| formula | symmetry | system | functional | result |
|---|---|---|---|---|
| Co₂PtPd | No. 65 | uniaxial strain ∥ [001]: +1% | DFT (PBE) | density of states N(E) averaged over approximately E_F ± 0.2 eV 1.229 states/eV per atom; mean Fermi velocity ⟨v_F⟩ 3.047 10⁵ m/s; spin polarization P close to the Fermi level -70.49 %; maximum site-projected spin moment 1.911 μB; applied uniaxial stress (σ > 0 for tension) 2.856 GPa |
| TiMoN | No. 156 | - | DFT (PBE) | density of states N(E) averaged over approximately E_F ± 0.2 eV 0.403 states/eV per atom; mean Fermi velocity ⟨v_F⟩ 4.921 10⁵ m/s |